Calculated properties

Formula, Space group, System, experimental value, Theory, Remark, Formation energy [eV per atom]
Ba2TiSnO6, P4/mmm, -, -, PBE, -, -2.62
orthorhombic TiSi, Cmmm, -, TiSi (Pnma): formation enthalpy -39.2 kcal/mol (298 K), LAK, -, -0.43
tetragonal ordered HgS₀.₄Se₀.₆, I4̄m2, -, -, r2SCAN, doubtful: it includes the strain energy of another functional's geometry, -0.21
HgBiO2, P4mm, -, -, PBE+D3(BJ), -, -0.52
monoclinic Ga₇P₄Sb₃, Cm, "Cm-type order, 33% pairs of dissimilar atoms", -, PBEsol, doubtful: it includes the strain energy of another functional's geometry, -0.22
tetragonal Ca₂ScTaO₆, I4/m, -, -, RPBE, doubtful: it includes the strain energy of another functional's geometry, -3.19
tetragonal ordered PbSe₀.₂₅Te₀.₇₅, P4/mmm, -, -, MACE-MPA-0 (machine-learned potential), -, -0.45
rhombohedral InBPAs, R3m, -, -, PBE+D3(BJ), -, 0.12